DFT results

## cubic Y2O3 [Ia-3], Cu on Y's site, charge +2, spin 1, on the Y site with 6 O at a mean 2.28 Å, about C1 symmetry, nucleus: Y with 6 O at 2.18 to 2.36 Å, 2.27 Å from the atom with the most spin
r²SCAN on HSE06 geometries results
remark: hardly checked against measurements for such a metal; a lower, rearranged state exists; the isotropic part lacks core polarization
⁸⁹Y isotropic hyperfine coupling constant: 5.85 MHz
Y-89 axial HFCC b (A∥ = a_iso + 2b): -1.18 MHz